the reaction HCOOH* → HCO* + OH* on Ru(10-15) precovered with 1.2 dmbd per nm² (1.69 nm² cell, dmbd: 2,3-dimethylbutadiene) was studied in harmonic transition-state theory on RPBE//rev-vdW-DF2 (remark: an adsorbed state may be short-lived), where its log10 of the forward rate constant in s⁻¹ (200 °C) equals 9.5, its log10 of the forward rate constant in s⁻¹ (300 °C) equals 10.2 and its log10 of the forward rate constant in s⁻¹ (400 °C) equals 10.6.

Within rev-vdW-DF2, an ordered monolayer of the carboxylic acid C5H10O2 (R-COOH → RCOO* + ½ H2, R = butyl) on (111) face of bare nickel (3.85 × 10¹⁴ molecules/cm², 1 per cell) (remark: this kind of calculation missed its lab check; such tilts were far too large) is found to have a tilt of the tails from the surface normal of 54 degrees.